Calculated properties

According to MACE-MPA-0 (machine-learned potential), the (11-20) rhombohedral CuAu₃Mg₄ surface (R-3m) (film 6.8 angstroms in thickness) has a specific surface energy of 0.8 J/m2.
According to HSE, a neutral Ta vacancy (next to 6 Ir, 5 Si, 2 Ta and 2 Zr) in ZrTa3Ir4Si4 (Pm) (24-atom cell) has a density of states N(E) averaged over approximately EF ± 0.4 eV of 0.373 states/eV per atom.
According to r²SCAN, monoclinic TaHf₂SSe₅ (Cm) has a density of states N(E) averaged over approximately EF ± 0.2 eV of 0.313 states/eV per atom.
According to r²SCAN, LaPtGa2Al (Imm2) has a cell volume per atom of 20 Å³ per atom.
According to r²SCAN, neutral V_As (site 3 of 3) in trigonal Ga₉NAs₈ (P31m) (vs. pure elements, 36 atoms/cell) has an energy of formation of 3.1 eV.
According to HSE, the (10-10) trigonal Al₃Rh₂ surface (P-3m1) (film 10.8 angstroms in thickness) (remark: doubtful: it includes the strain energy of another functional's geometry) has a specific surface energy of 2.0 J/m2.
According to PBEsol+SOC, the (110) surface of MnRhSb (F-43m) (4.2 Å film) has a total magnetic moment per atom of 1.4 μB per atom.
At the LDA level, Hg_In in tetragonal In₂Hf (P4/mmm) (1 out of 16) (remark: doubtful: it includes the strain energy of another functional's geometry) shows an energy of substitution of 0.1 eV.
At the TM level, a neutral Pd vacancy (site 3 of 7) in Pd13Ag3 (Amm2) (32-atom cell) shows a density of states N(E) averaged over approximately EF ± 0.4 eV of 1.386 states/eV per atom.
According to LDA, Pb substituting for Al in K3AlO3 (C2/m) (1 in 4) (remark: doubtful: it includes the strain energy of another functional's geometry) has an energy of substitution of 6.2 eV.
At the r²SCAN level, YbPdPt4 (Cmmm) (remark: 4f levels left out) shows a calculated VBM–CBM gap of 0.0 eV.
According to HSE, Sn_Si in anticotunnite magnesium silicide (1 out of 16) has an energy of substitution of 0.0 eV.
According to PBEsol+DMFT, triclinic copper(II) tantalate (P-1) has a maximum long-time d-shell magnetic moment in the paramagnetic phase of 0.847 μ_B and a largest unscreened (instantaneous) d-shell local moment of 0.940 μ_B.
At the HSE level, Ni substituting for Ru (next to 3 Ir and 9 Ru) in Ru3Ir (P-6m2) (1 in 27) shows a density of states N(E) averaged over approximately EF ± 0.4 eV of 0.630 states/eV per atom.
According to optB86b-vdW, the (11-20) trigonal In₂AgAuNi surface (P3m1) (film 8.8 angstroms in thickness) (remark: doubtful) has a density of states N(E) averaged over approximately EF ± 0.2 eV of 0.528 states/eV per atom.
According to vdW-DF3-opt2, Re_Ti in A15 IrTi₃ (1 out of 24) has a density of states N(E) averaged over approximately EF ± 0.4 eV of 1.263 states/eV per atom.
According to MS1, Pd_Bi (5-fold site) in HP-bismuth oxide (dopant: Pd, 12.5%) has a total spin magnetic moment of the cell of 1 μ_B and a highest spin moment of any atom of 0.539 μ_B.
According to LDA, neutral Zr_Pt in trigonal PtZrS₃Se (P3m1) (vs. pure elements, 24 atoms/cell) (remark: doubtful: it includes the strain energy of another functional's geometry) has an energy of formation of -2.8 eV.
At the vdW-DF3-opt1 level, a (11-20) film of Ga₂ZnPdSc₄ (approx. thickness: 9 Å, orientation: {110} (parent cubic basis), substitution: Sn for outermost Ga) shows an electron work function of 4.3 eV.
At the optPBE-vdW level, neutral Pt_Ti (6-fold site) in hexagonal PtTi₆Ge₂ (P-62m) (vs. pure elements, 27 atoms/cell) (remark: doubtful: it includes the strain energy of another functional's geometry) shows an energy of formation of -0.4 eV.
According to LDA, Cl substituting for Se (site 5 of 5) in ZrSSe (P3m1) (1 in 15) (remark: doubtful: it includes the strain energy of another functional's geometry) has an energy of substitution of -1.0 eV.
According to GGA-PBEsol, As_Ge (site 2 of 3) in orthorhombic W₂Nb₂Ge₃Si₅ (Pmm2) (1 out of 6) has a density of states N(E) averaged over approximately EF ± 0.4 eV of 0.278 states/eV per atom.
At the HSE03 level, the (10-10) hexagonal Ni₂Ca surface (P6₃/mmc) (film 13.0 angstroms in thickness) (remark: doubtful: it includes the strain energy of another functional's geometry) shows a specific surface energy of 1.0 J/m2.
At the HSE level, rhombohedral ZrLa₂SrO₆ (R3) shows a calculated largest gap near EF of 5.718 eV and a calculated gap between the highest occupied and lowest unoccupied levels of 5.718 eV.
At the PBEsol+DMFT level, YCoC (P42/mmc) shows a maximum long-time d-shell magnetic moment in the paramagnetic phase of 0.720 μ_B and a largest unscreened (instantaneous) d-shell local moment of 1.555 μ_B.
According to HSE, neutral V_W (site 3 of 3) in monoclinic Ru₃W₃NbTa₅ (Pm) (supercell of 24 atoms) (remark: doubtful: the average over energy may be far from the value at the Fermi level itself, and can even change the other way) has a density of states N(E) averaged over approximately EF ± 0.4 eV of 0.280 states/eV per atom.
According to HSE, Li_Cu in tetragonal CuNiRu₂ (P4/mmm) (1 out of 9) (remark: doubtful: it includes the strain energy of another functional's geometry) has an energy of substitution of -0.2 eV.
According to SOGGA, orthorhombic Al₂InP₂As (Imm2) has a cell volume per atom of 23 Å³ per atom.
According to r²SCAN, neutral V_La in orthorhombic LaBaNO (Pca2₁) (vs. pure elements, 32 atoms/cell) has an energy of formation of 7.8 eV.
At the vdW-DF2 level, trigonal GaGeSb (P-3m1) shows a density of states N(E) averaged over approximately EF ± 0.4 eV of 0.189 states/eV per atom.
Measurements on bulk Ag2ZnGeS4 (phase not stated) find a band gap of 2.5 eV (powder). At the HSE level, the (010) surface of Ag2ZnGeS4 (Pmn21) (13.9 Å film) shows a calculated VBM–CBM gap of 2.1 eV.
As measured, CaF2 (fluorite, Fm-3m) has a surface energy of 0.45 J/m² (controlled cleavage). At the SevenNet-0+D3(BJ) (machine-learned potential) level, the (311) α-calcium fluoride surface (film 21.2 angstroms in thickness) shows a specific surface energy of 1.1 J/m2.